First-principles data

Cs<sub>2</sub>Se<sub>4</sub>TlV (I-42m) (at 0.5 GPa) was studied in GW (G₀W₀@r2SCAN), where its calculated minimum direct band gap equals 3.194 eV.
KBiTi2O6 (Pmm2) was studied in HSE06, where its calculated minimum direct band gap equals 4.821 eV. Experiment gives K0.5Bi0.5TiO3 (alloy, P4mm) an optical gap of 3.01 eV (ceramic, direct-gap Tauc plot, UV-visible Tauc plot).
Within PBE0, CdN<sub>2</sub>Si (I-42d) (-2.25% biaxial strain in the (001) plane) is found to have a calculated minimum direct band gap of 4.451 eV.
Within HSE06, KSbSe2 (C2/c) (on the lattice of KSbS2) is found to have a calculated minimum direct band gap of 1.615 eV.
Within HSE06, Ca<sub>2</sub>LaNbO<sub>6</sub> (R3) (+2% biaxial strain in the (0001) plane, other dimensions held) is found to have a calculated minimum direct band gap of 5.347 eV.
Within HSE06, ordered Zn<sub>0.5</sub>Hg<sub>0.5</sub>S (P3m1) (on the lattice of ZnHgSe2) is found to have a calculated minimum direct band gap of 0.952 eV.
Within GW (G₀W₀@PBE), half-Heusler CoSbTi (F-43m) (+2.4% biaxial strain in the (001) plane, other dimensions held) is found to have a calculated minimum direct band gap of 1.923 eV.
Within HSE06, AsIn<sub>3</sub>P<sub>2</sub> (C2/m) is found to have a calculated minimum direct band gap of 1.188 eV.